DFT results

When a V_Si-B_Ge pair in zinc-blende Si₀.₅Ge₀.₅ (ordered alloy, lowest-energy configuration for each charge state) is calculated with DD-r²SCAN (remark: not checked against measurements), the relaxation volume in charge state 0 is -22.1 Å^3, the (dE_f/dε_∥)_min over orientations, (001) biaxial strain, tension positive, q = 0 is 125 meV/%, the largest (most positive or least negative) strain derivative of the formation energy among defect orientations, (001) biaxial tension, q = 0 is 215 meV/%, the lowest slope of formation energy vs. tensile strain among defect orientations, uniaxial stress along [110], charge 0 is 22 meV/% and the highest slope of formation energy vs. tensile strain among defect orientations, uniaxial stress along [110], charge 0 is 185 meV/%.